Calculations on Ti3Ni4Bi4 [I-42m] with r2SCAN yield an effective mass of holes in the a–b plane of 0.63 m_0 and a hole effective mass along c of 28 m_0. With r2SCAN, we obtain for double perovskite SnMgLa₂O₆ a hole effective mass along the b axis of 1.5 m_0, a hole eff. mass (27° from bc-plane normal) of 1.8 m_0 and an effective mass of holes at an angle of 8° to [101̄] of 2.7 m_0. Calculations on monoclinic Pb₃Se₂At₂ [C2/m, #12] with r2SCAN+rVV10 yield a hole effective mass along the b axis of 0.23 m_0, an effective mass of holes at an angle of 7° to [101̄] of 0.42 m_0 and a m_h at 20° to the (001) plane normal of 0.90 m_0. Calculations on orthorhombic FeCaBaSe₃ [Cmcm, #63] with r2SCAN+rVV10 yield a hole effective mass along the b axis of 2.0 m_0, a hole effective mass along the a axis of 4.9 m_0 and a hole effective mass along c of 14 m_0. Calculations on GdOI [P4/nmm] with r2SCAN+rVV10 yield an effective mass of holes in the a–b plane of 0.57 m_0 and a hole effective mass along c of 2.2 m_0. Calculations on monoclinic Pt₂MgNa₂O₆ [C2/m, #12] with r2SCAN yield a hole effective mass at 8 degrees from the crystallographic a direction of 1.2 m_0, a hole effective mass along the b axis of 2.5 m_0 and a m_h at 8° to the (001) plane normal of 6.6 m_0. Calculations on rhombohedral KBrF₂ [R3̄m, #166] with r2SCAN yield an effective mass of holes in the a–b plane of 3.7 m_0 and a hole effective mass along c of 7.1 m_0. Calculations on calcium sulfite hemihydrate (Ca₂(SO₃)₂·H₂O) with r2SCAN yield a hole effective mass along the a axis of 4.9 m_0, a hole effective mass along the b axis of 5.5 m_0 and a hole effective mass along c of 12 m_0. With r2SCAN, we obtain for K2HgSn [Cmcm] a hole effective mass along the a axis of 0.40 m_0, a hole effective mass along c of 0.61 m_0 and a hole effective mass along the b axis of 2.2 m_0. With r2SCAN+rVV10, we obtain for triclinic C₂₆H₂₂Cu₃N₈O₁₀ [P1̄, #2] an effective mass of holes at an angle of 22° to [111] of 1.3 m_0 and a hole eff. mass (2° from c) of 4.8 m_0. Calculations on C16H22F4I2N2 [P-1] with r2SCAN+rVV10 yield a hole effective mass along the a axis of 1.7 m_0 and a hole effective mass m_h* at 12° from [010] of 17 m_0. Calculations on triclinic LiNaCO₃ [P1, #1] with r2SCAN yield a hole effective mass m_h* at 18° from the b* axis of 6.5 m_0 and a hole eff. mass (18° from c) of 7.5 m_0. Calculations on monoclinic YTlCl₄ [C2/c, #15] with r2SCAN+rVV10 yield a hole effective mass at 3 degrees from the crystallographic a direction of 0.66 m_0, a m_h at 3° to the (001) plane normal of 3.0 m_0 and a hole effective mass along the b axis of 44 m_0. With r2SCAN+rVV10, we obtain for rhombohedral ScSbSe₃ [R3m, #160] an effective mass of holes in the a–b plane of 0.86 m_0 and a hole effective mass along c of 0.38 m_0. With r2SCAN+rVV10, we obtain for Li4TlBr5 [P3m1] an effective mass of holes in the a–b plane of 4.8 m_0. With r2SCAN, we obtain for rhombohedral ReFrF₆ [R3̄m, #166] an effective mass of holes in the a–b plane of 45 m_0 and a hole effective mass along c of 43 m_0.